compound, system, theory, minimum non-bonding separation of adsorbate N from surface Co [Å]
"pyrrole adsorbed on Co(0001), with a full layer of H in fcc hollows", "molecular adsorption, coverage 1.19 nm⁻²", r²SCAN+rVV10, 3.54